{"formula": "In2AlPAs2", "sg": "I-4m2", "xc": "r2SCAN", "electron band mass [m₀]": 0.08}
{"formula": "tetragonal scheelite BiVO4", "case": "Cd-on-vanadium substitution, 1/4 substitution", "xc": "r2SCAN", "substitution energy [eV]": 9.1}
{"formula": "SrLaAs2O8", "sg": "I-4", "case": "Si-on-As substitution (site 1 of 2), 1/4 substitution", "xc": "SCAN", "remark": "doubtful: it includes the strain energy of another functional's geometry", "substitution energy [eV]": -2.2}
{"formula": "Sn2S3Te", "sg": "Pmc21", "xc": "HSE06+D3(BJ)", "remark": "doubtful", "computed smallest valence-to-conduction band gap at the same k-point [eV]": 0.309}
{"formula": "CrRh3(100) slab", "sg": "I4/mmm", "case": "5.6 Å slab", "xc": "MACE-MPA-0 (machine-learned potential)", "γ_surf [J/m²]": 2.3}
{"formula": "Ti2Pd2Sn(0001) slab", "sg": "R-3m", "case": "4.7 Å slab", "xc": "r²SCAN+D3(BJ)-ATM", "computed electronic band gap [eV]": 0.0}
{"formula": "In7GaTe8", "sg": "C2", "case": "neutral vacancy on the In sublattice (site 4 of 5), supercell of 32 atoms", "xc": "LDA", "computed HOMO-LUMO gap [eV]": 0.000}
{"formula": "NaAgV2O4F4", "sg": "P2/c", "case": "Zr-on-vanadium substitution, 1/8 substitution", "xc": "PBE0", "remark": "doubtful", "computed largest spacing between adjacent energy levels near the Fermi level [eV]": 2.106}
{"formula": "YTe2(100) slab", "sg": "P4/nmm", "case": "6.6 Å slab", "xc": "PET-OMAD-S (machine-learned potential)", "γ_surf [J/m²]": 0.6}
{"formula": "Rb2CdFCl3", "sg": "Immm", "case": "(100) surface, 11.1 Å film", "xc": "PBEsol", "EA [eV]": 2.7}
{"formula": "Ti4C3Ge MAX phase", "case": "Hf-on-Ti substitution (6-fold site), x_Hf = 12.5%", "xc": "HISS", "near-Fermi-level density of states (DOS, window half-width ≈ 0.4 eV) [states/eV per atom]": 0.221}
{"formula": "LiAgAl2S4", "sg": "I-4", "xc": "r2SCAN", "K0 [GPa]": 58}
{"formula": "HgZnSeTe(110) slab", "sg": "Pmn21", "case": "7.7 Å slab", "xc": "optPBE-vdW", "ionisation energy [eV]": 5.5}
{"formula": "LiAgCl2", "sg": "I-42d", "case": "neutral Li antisite on the Ag site, 32-atom supercell, elemental reference states", "xc": "PBEsol", "defect formation enthalpy ΔHf [eV]": -2.9}
{"formula": "GaAl3N2P2(11-20) slab", "sg": "P3m1", "case": "3.5 Å slab", "xc": "r2SCAN", "computed electronic band gap [eV]": 3.0}
{"formula": "Au2Ga2Sb(0001) slab", "sg": "P63/mmc", "case": "19.2 Å slab", "xc": "MGGAC", "computed electronic band gap [eV]": 0.0}
{"formula": "Be2Pr2GeO7", "sg": "P-421m", "xc": "TM", "remark": "not the ground state", "magnetization M [μB/atom]": 0.3}
{"formula": "CrCo2Zn2", "sg": "I4/mmm", "xc": "HSE06", "near-Fermi-level density of states (DOS, window half-width ≈ 0.4 eV) [states/eV per atom]": 0.460}
{"formula": "YNi2Cu4", "case": "(101)-cut slab, ≈8-Å-thick layer with the outermost Cu substituted by Ag, indices in the ordered crystal's lattice basis", "xc": "r2SCAN", "WF [eV]": 4.5}
{"formula": "InGa3Se4", "case": "neutral Ga vacancy (site 1 of 3) in a sheet, 32-atom cell", "xc": "HISS", "ionisation energy [eV]": 6.3}
{"formula": "InGaO2", "sg": "R-3m", "case": "(11-20) surface, 9.0 Å film", "xc": "r2SCAN", "EA [eV]": 4.2}
{"formula": "TaPt8(110) slab", "sg": "I4/mmm", "case": "11.8 Å slab", "xc": "HSE06", "near-Fermi-level density of states (DOS, window half-width ≈ 0.2 eV) [states/eV per atom]": 0.720}
{"formula": "Sr2Sb2O7", "sg": "Imma", "case": "neutral vacancy on the Sb sublattice (site 1 of 2), supercell of 44 atoms", "xc": "PBEsol", "remark": "doubtful: two programs disagree under PBEsol", "highest spin moment of any atom [μ_B]": 0.919}
{"formula": "PbSnRu2O6", "sg": "R3", "case": "neutral Ru vacancy (site 2 of 2), 30-atom cell, from the pure elements", "xc": "PBEsol", "remark": "doubtful: it relaxed to a cell whose proportions differ from the given one's by over 8%", "defect formation enthalpy ΔHf [eV]": -0.6}